Simulation summary

Q: What does r2SCAN meta-GGA give for a Si dangling bond (backed by three O) with added F near the interface of SiO2 on Si(001) (model 4) (3.8 Å into the amorphous SiO2 from interface 1) (remark: one site in one model; shallow levels aren't counted; a lower structure may be missing)?
A: The Fermi-level-independent charge state within the band gap of Si is 0.00 e.

Q: What does HSE06 hybrid DFT give for a Si dangling bond (backed by two Si and one O) with added CH3 near the interface of HfO2/SiO2 on Si(001) (0.6 Å into the Si from interface 1, the upper (001) face of Si against SiO2) (remark: one site in one model; shallow levels aren't counted; a lower structure may be missing)?
A: The Fermi-level-independent charge state within the band gap of Si is 0.00 e.